Crystal & Case & Method & Remark & Result \\
\hline
OH-terminated α-cristobalite SiO2(101) with 4.9 single Si-OH groups per nm² & band of the rock of SiH3 bonded to O (2 modes per cell) at the reacting site after the step O-H* + SiH3(NiPr2) → O-SiH3* + HNiPr2, A_cell = 1.6 nm² & GGA-PBEsol & not checked against measurements; another conformer than in r2SCAN+rVV10; the product may have lower forms; less sure, as it couples to atoms that were held & infrared intensity per cell for polarization perpendicular to the surface 11 km/mol \\
bare buckled-dimer Si(100)-p(2×2) surface & band of the Si-Cl stretch of Cl bonded to Si (one mode per cell) at the reacting site after the step HfCl4 → HfCl3* + Cl*, A_cell = 1.2 nm² & GGA-PBEsol & not checked against measurements; the product may have lower forms & infrared intensity per cell for polarization perpendicular to the surface 16 km/mol \\
bare Mo(110) & band of the Al-O stretch of O bonded to Al, C and two Mo (mixed with the skeletal bend at O bonded to Al, C and two Mo; skeletal bend at Mo bonded to Al, 10 Mo and O; the higher in wavenumber of 2 such; one mode per cell) at the reacting site after the step AlMe2(OiPr) → AlMe(OiPr)* + Me*, 1.1 nm² cell & rev-vdW-DF2 & not checked against measurements; the product may have lower forms & infrared intensity per cell for polarization perpendicular to the surface 0.3 km/mol \\
amorphous Si3N4 with 4.3 NH2 and 4.3 NH per nm² & band of the scissor of NH2 bonded to Si (3 modes per cell) at the reacting site before the step N-H* + Hf(NMe2)4 → N-Hf(NMe2)3* + HNMe2, 1.2 nm² cell & r2SCAN+rVV10 & not checked against measurements; one small patch, and a learned potential made the glass & infrared intensity per cell for polarization perpendicular to the surface 71 km/mol \\
HfO2(-111) (monoclinic, clean surface) & band of the symmetric C-H stretch of CH3 bonded to N (the higher in wavenumber of 2 such; 2 modes per cell) at the reacting site after the step SiMe2(NMe2)2 → SiMe2(NMe2)* + NMe2*, A_cell = 1.3 nm² & GGA-PBEsol & not checked against measurements; the product may have lower forms & infrared intensity per cell for polarization perpendicular to the surface 30 km/mol \\
pristine Ru(0001) slab & band of the antisymmetric deformation of CH3 bonded to C (the lower in wavenumber of 2 such; one mode per cell) at the reacting site after the step AlMe2(OiPr) → AlMe(OiPr)* + Me*, A_cell = 1.0 nm² & r2SCAN+rVV10 & not checked against measurements; the product may have lower forms & infrared intensity per cell for polarization perpendicular to the surface 0.4 km/mol \\
hydroxylated alpha-Al2O3 (0001) carrying 15.3 × 10¹⁴ bridging OH/cm² & band of the umbrella of CH3 bonded to Al (2 modes per cell) at the reacting site after the step O-SiMe3* + AlMe3 → O-AlMe2* + SiMe4 (earlier: SiMe3(NMe2) binds at O-H and loses NMe2 as HNMe2), A_cell = 1.4 nm² & r2SCAN+rVV10 & not checked against measurements; the product may have lower forms & infrared intensity per cell for polarization perpendicular to the surface 36 km/mol \\
OH-terminated amorphous InGaZnO4 (6.9 OH nm⁻²) & band of the Ga-O stretch of OH bonded to Ga and In (one mode per cell) at the reacting site before the step O-GaMe2* + H2O → O-GaMe(OH)* + CH4 (earlier: GaMe3 binds at O-H and loses Me as CH4), A_cell = 1.2 nm² & rev-vdW-DF2 & not checked against measurements; one small patch, and a learned potential made the glass; less sure, as it couples to atoms that were held & infrared intensity per cell for polarization perpendicular to the surface 1.8 km/mol \\
Ge(100)-(2×1) surface made up of H–Ge–Ge–OH dimers with all OH groups on one side of the row & band of the N-C stretch of CH3 bonded to N (mixed with the N-C stretch of CH2 bonded to C and N; the higher in wavenumber of 2 such; 3 modes per cell) at the reacting site after the step O-H* + Hf(NEtMe)4 → O-Hf(NEtMe)3* + HNEtMe, A_cell = 1.3 nm² & GGA-PBEsol & not checked against measurements; the product may have lower forms; rough, from few k-points & integrated IR absorption intensity per cell, summed over both in-plane polarisations 140 km/mol \\